the reaction MoO2Br2* → MoOBr2* + O* on Si-terminated tetragonal MoSi2(112) precovered with 16.9 Si per nm², 1.24 nm² cell / rev-vdW-DF2 (remark: the layer has a lower arrangement that the search missed; the barrier may be too high, as the path starts above the reactants' lowest state; the surface itself rearranges; counts from the reactant's rearranged layer; the top may be too high, as its layer is in a higher form than the reactant's) / transition-state Mo–O bond length for the bond being broken: 2.68 Å / ν_imag of the transition state (magnitude, slab frozen): 34 cm-1 / total net Bader charge of the adsorbed species in the TS geometry: -1.80 e / ZPVE correction to the forward barrier height: -0.02 eV
the reaction MoO(CH2CHCH2)* → Mo(CH2CHCH2)* + O* on Mo(111) / rev-vdW-DF2 / transition-state Mo–O bond length for the bond being broken: 2.97 Å / ν_imag of the transition state (magnitude, slab frozen): 132 cm-1 / total net Bader charge of the adsorbed species in the TS geometry: -1.34 e / ZPVE correction to the forward barrier height: 0.02 eV